Formula & Case & Method & Remark & Log10 of the rate constant of the reaction from the adsorbed state in s⁻¹ (250 °C) \\
\hline
SiOCH model surface of methylated a-SiO2 (2.8 Si-CH3/nm², 1.4 OH/nm²) & reaction O-H* + Ru(EtCp)(dmpd) → O-Ru(dmpd)* + EtCpH (Ru(EtCp)(dmpd) = (2,4-dimethylpentadienyl)(ethylcyclopentadienyl)ruthenium), surface cell area 1.45 nm², p = 10 Pa & transition-state theory on rev-vdW-DF2//r²SCAN+rVV10 & this method missed its lab check on sticking probabilities; one patch of a glass that a learned potential made; the slab may have a lower form & -2.9 \\